First-principles data

Compound; Space group; System; Functional; Calculated band gap [eV]
Na2HgMnCl6; R3; spins ferromagnetic; PBEsol; 0.81
Pt5S3Se6Te; P3m1; -; LDA; 0.00
HfNbSi2C4; P3m1; -; r2SCAN-L; 0.00
Zr₃Pt₂NiGe₃ (zirconium platinum nickel germanide); P3m1; +0.5% biaxial strain in the (11-20) plane; LDA; 0.82